{"formula": "Ta5MnRu6", "sg": "Immm", "case": "(001) surface", "xc": "r²SCAN", "remark": "on the TaMnRu2 side of (001), with the saddle 0.80 eV below the gas", "H₂O dissociation barrier starting from the gas-phase molecule at the r2SCAN level [eV]": 0.00}
{"formula": "hexagonal Laves phase Al₂Hf", "case": "(0001) facet", "xc": "r²SCAN", "remark": "on the Hf side of (0001), with the saddle 0.68 eV below the gas", "H₂O dissociation barrier starting from the gas-phase molecule at the r2SCAN level [eV]": 0.00}